| Compound | Space group | System | Method | Electron affinity [eV] |
|---|---|---|---|---|
| (112̄12)-oriented Cr₂ZnSrO₈ surface | R3̄, no. 148 | terminated by 2 O (out of Cr2ZnSrO8), with SrZnCr2O6 (out of Cr2ZnSrO8) and Cr2ZnSrO8 beneath, from the bulk band edges | r2SCAN meta-GGA | 5.33 |
| (001)-oriented Nb₂MgO₆ surface | P4₂/mnm, no. 136 | terminated by a half-occupied layer of MgO₂, with NbO₂ beneath, from the bulk band edges | r2SCAN meta-GGA | 3.29 |
| (101̄0)-oriented ScBi₃O₆ surface | R3̄, no. 148 | Bi-terminated, with Bi, O (out of 3 O), O, 2 O (out of 3 O) and BiO beneath, from the bulk band edges | HSE06 hybrid DFT | 1.86 |
| (010)-oriented AgCsBr₂ surface | Cmcm, no. 63 | Br-terminated, with Cs beneath, from the bulk band edges | HSE06 hybrid DFT | 2.15 |
| (0001)-oriented Bi₂SrO₆ surface | P3̄1m, no. 162 | terminated by a half-occupied layer of Sr, with 3 O beneath, from the bulk band edges | r2SCAN meta-GGA | 3.96 |
| (100)-oriented Zn₃MgSe₄ surface | P4̄3m, no. 215 | terminated by a half-occupied layer of Zn, with 2 Se beneath, from the bulk band edges | r2SCAN meta-GGA | 3.75 |
| (110)-oriented CrMnCuO₄ surface | Imma, no. 74 | terminated by a half-occupied layer of Cu, with MnCrO₂ beneath, from the bulk band edges | r2SCAN meta-GGA | 4.08 |
| (010)-oriented ZnMg₃O₄ surface | Pmmm, no. 47 | MgZnO₂-terminated, with Mg₂O₂ beneath, from the bulk band edges | HSE06 hybrid DFT | 0.96 |
| groatite (NaCaMn₂H₂P₃O₁₂) | - | (110) surface, O-terminated, with NaMnO beneath, from the bulk band edges | HSE06 hybrid DFT | 0.55 |
| (101)-oriented CrCaP₂O₇ surface | P1̄, no. 2 | terminated by 2 O, with Cr beneath, from the bulk band edges | HSE06 hybrid DFT | 1.81 |
| (111)-oriented NbS₈P₂ surface | Cmce, no. 64 | S-terminated, with 2 S beneath, from the bulk band edges | r²SCAN+rVV10 | 4.17 |
| (001)-oriented TaLaON₂ surface | Fmmm, no. 69 | LaN-terminated, with TaON beneath, from the bulk band edges | HSE06 hybrid DFT | 1.47 |
| (100)-oriented AlScN₂ surface | Pmc2₁, no. 26 | AlN-terminated, with ScN beneath, from the bulk band edges | r2SCAN meta-GGA | 2.76 |
| (010)-oriented C₂₂H₂₄CuN₄O₄ surface | P1̄, no. 2 | terminated by H (out of C₂H), with CH₂, 2 C (out of C₂H) and H beneath, from the bulk band edges | HSE06 hybrid DFT | 2.19 |
| SrO2 | I4/mmm | (105) surface, ending in half a plane of SrO2 over SrO2, from the bulk band edges | r2SCAN meta-GGA | 0.79 |
| (010)-oriented Ru₂Ba₃LiO₉ surface | Cmcm, no. 63 | Ba-terminated, with a half-occupied layer of Li₂O₂ and 4 O beneath, from the bulk band edges | HSE06 hybrid DFT | 4.33 |
| (101)-oriented Al₂Ba₃P₄ surface | Pnma, no. 62 | terminated by 2 Ba, with Ba beneath, from the bulk band edges | r²SCAN+rVV10 | 1.36 |
| (001)-oriented CuMg₂P₂O₈ surface | P1̄, no. 2 | O-terminated, with O and Mg beneath, from the bulk band edges | r2SCAN meta-GGA | 5.43 |
| (010)-oriented Sn₅MgTe₆ surface | C2/m, no. 12 | Sn₂Te₂-terminated, with MgSnTe₂ beneath, from the bulk band edges | r²SCAN+rVV10 | 4.25 |
| LiGdCl4 | I41/a | (101) surface, ending in Cl over Li, from the bulk band edges | r2SCAN meta-GGA | 4.59 |
| (123)-oriented AlAg₂BO₄ surface | I4̄, no. 82 | O-terminated, with Ag (out of AgO) and Ag beneath, from the bulk band edges | HSE06 hybrid DFT | 3.43 |
| Sr2PdO3 | Immm | (110) surface, ending in half a plane of O over Sr2PdO2, from the bulk band edges | r2SCAN meta-GGA | 3.54 |
| (101̄1)-oriented Ca₂SrP₂ surface | P3̄m1, no. 164 | Ca-terminated, with P beneath, from the bulk band edges | HSE06 hybrid DFT | 1.25 |
| In2BP3O12 | P63/m | (10-12) surface, ending in O (out of InO) over half a plane of O, half a plane of O, half a plane of O, half a plane of O, P, P, In (out of InO) and 2 O, from the bulk band edges | HSE06 hybrid DFT | 4.49 |